First-principles data

K2AgLiTeSe (I212121) was studied in BEEF-vdW, where its calculated bandgap equals 1.35 eV.